Crystal; System; Theory; Remark; Lower bound on log10(r_uptake on Cu(111) / r_uptake on SiOCH) at 150 °C; Upper bound of log_10(r_Cu(111)/r_SiOCH), r = uptake rate, at 150 °C
clean Cu(111) vs. methylated amorphous SiO2 as a proxy for SiOCH, with Si-CH3 and OH densities of 2.8 and 1.4 nm⁻²; "initial uptake of bis(ethylcyclopentadienyl)ruthenium after the inhibitor (diethylamino)trimethylsilane (100 Pa; a full layer wherever it stays), precursor at 10 Pa"; transition-state theory on r²SCAN+rVV10 (no better than guessing on published processes); "this method missed its lab check on sticking probabilities; first steps on ideal surfaces, not a film's selectivity; one patch of a glass that a learned potential made; the limits are for a further step that takes 1 s or no time; the slab may have a lower form; this approach missed its lab check on selectivity; uptake on Cu(111) may be too high"; 25.5; 27.9